Calculated properties

Crystal & Symmetry & System & Functional & Remark & Distance from the Ar atom to its nearest neighbour, Al (charge +3) [Å] & Distance from the Ar atom to its nearest neighbour, Al (charge +2) [Å] \\
\hline
Al7BN8 & Cm & argon in an interstitial position, ordered alloy & DD-RSH-CAM & the guest may have taken a host atom's site & 2.39 & 2.45 \\